{"formula": "MgSc5Zn4", "sg": "P4/mmm", "xc": "PET-OMat-S (machine-learned potential)", "volume [Å³ per atom]": 19.8}